Computed values

PBEsol ΔSCF on r²SCAN+rVV10 geometries predicts that a surface Y atom (bonded to 5 O, and to F and O of the adsorbate; 1.6 Å below the adsorbate-free surface's top heavy atom) beside the adsorbed product of the step OH* + CF3COOH → O2CCF3* + H2O on hydroxylated bixbyite Y2O3(111), with 3.1 bridging OH per nm² (coverage 0.52 per nm²) (remark: its lab check passed, but had no case like this; the product may have lower forms; less sure for a transition metal in a compound) has an Y 3d5/2 relative binding energy (substrate line set to zero) of 0.24 eV.